Simulation summary

formula & symmetry & theory & volume [Å³ per atom] \\
\hline
Hf1 Rh1 V6 & P4mm, No. 99 & r²SCAN & 15 \\
Co1 Ga2 O6 Ti1 & Ibca, No. 73 & r2SCAN+U & 10 \\
Al2 Mo1 Te4 & C2/m, No. 12 & r2SCAN+rVV10 & 32 \\
Hg2 I2 Te1 & I-42d, No. 122 & r2SCAN+rVV10 & 39 \\
Au2 Bi2 Cd1 Cs2 & C2/m, No. 12 & r2SCANh & 46 \\
C6N4Se2Cl2 & P42/m & r2SCAN+D4 & 18 \\
Be1 Si4 V1 & I4/mcm, No. 140 & r²SCAN & 14 \\
CuCdO2 & C2/m & r2SCANh & 12 \\